DFT results

* CoIrNiSi₆ (space group I4mm, no. 107), P = 6 GPa: PBE density of states within about 0.2 eV of the Fermi energy 0.295 states/eV per atom
* Cr₂FeNRu (space group P4/mmm, no. 123), P = 3 GPa: LDA (VWN) density of states within about 0.2 eV of the Fermi energy 1.174 states/eV per atom
* B₂HfTi (space group Pmc2₁, no. 26), (001) plane strained biaxially by -1.5%: PBE density of states within about 0.2 eV of the Fermi energy 0.488 states/eV per atom, energy relative to the unstrained structure 7.590 meV per atom, ⟨σ_∥⟩ (tension positive) -7.147 GPa
* C15 NaPt2 (space group Fd-3m), at 2.5 GPa: LDA+SOC density of states within about 0.2 eV of the Fermi energy 0.444 states/eV per atom
* AlIr₂Ti (space group P4/mmm, no. 123), constrained to the TiCo₂Al lattice: r2SCAN density of states within about 0.2 eV of the Fermi energy 0.764 states/eV per atom, average electron speed at the Fermi level 3.338 10⁵ m/s, elastic stiffness c11 625.4 GPa, elastic stiffness c12 254.3 GPa, elastic stiffness c13 443.5 GPa, elastic stiffness c33 398.2 GPa
* Co₆TaTi (space group P4/mmm, no. 123): LDA density of states within about 0.2 eV of the Fermi energy 1.102 states/eV per atom, largest on-site spin moment 0.000 μB
* AsBGaSb (space group Pmm2, no. 25), [100] axis strained by +3%, remaining dimensions unchanged: PBE (remark: doubtful) density of states within about 0.2 eV of the Fermi energy 0.054 states/eV per atom
* AuFeV₂ (space group P4/mmm, no. 123), P = 16 GPa: PBE density of states within about 0.2 eV of the Fermi energy 1.288 states/eV per atom, average electron speed at the Fermi level 2.635 10⁵ m/s, spin polarisation in the vicinity of the Fermi level 12.47 %, largest on-site spin moment 0.923 μB
* N₄TiZr₃ (space group R3̄m, no. 166): LDA density of states within about 0.2 eV of the Fermi energy 0.317 states/eV per atom
* FeMnPd₅Pt (space group Pmmm, no. 47): PBEsol density of states within about 0.2 eV of the Fermi energy 0.778 states/eV per atom, spin polarisation in the vicinity of the Fermi level -11.38 %, largest on-site spin moment 3.847 μB
* CaO₃Ta (space group I4/mcm, no. 140), constrained to the CaRuO₃ lattice: PBE density of states within about 0.2 eV of the Fermi energy 0.286 states/eV per atom
* ZrNbCSi (space group R3m), on the lattice of TiNbCSi: PBE density of states within about 0.2 eV of the Fermi energy 0.585 states/eV per atom, average electron speed at the Fermi level 4.250 10⁵ m/s